First-principles data

cubic La3PbC (space group Pm-3m, No. 221) was studied in DFT (r2SCAN), where its mean Bader basin volume (La) equals 25.4 Å³, its mean Bader basin volume (Pb) equals 49.5 Å³ and its mean Bader basin volume (C) equals 18.3 Å³.
Within DFT (r2SCAN), tetragonal La3Ga4Ge (space group I4/mcm, No. 140) is found to have a colour CIELAB (L*) of 75, a colour CIELAB (a*) of 1, a colour CIELAB (b*) of -3 and a colour CIELAB (C*) of 3.
tetragonal Ag2AuSnSe4 (space group I-42m, No. 121) was studied in r2SCAN+rVV10, where its absorption of a small sphere in water (400 to 700 nm) equals 13 μm²/μm³ and its absorption of a small sphere in water (700 to 1350 nm) equals 11 μm²/μm³.
trigonal RbPbInCl6 (space group P-31c, No. 163) was studied in r2SCAN+rVV10, where its distance to the next valence band equals 0.00 eV.
Within DFT (r2SCAN), monoclinic Sr2CaSbO6 (space group C2/m, No. 12) is found to have a log moment slope with log volume of 0.19 and a hydrostatic bulk modulus of 110 GPa.
Within r2SCAN+rVV10, monoclinic NbNi2Se3 (space group P2_1/m, No. 11) is found to have a volume of 19 Å³ per atom.
rhombohedral Y3Ni8Rh (space group R-3m, No. 166) was studied in DFT (r2SCAN), where its energy of formation equals -0.4 eV per atom.
monoclinic Rh2Pd4Pt5 (space group C2/m, No. 12) was studied in DFT (r2SCAN), where its mean Bader charge (Rh) equals 0.24 e, its mean Bader charge (Pd) equals 0.07 e and its mean Bader charge (Pt) equals -0.15 e.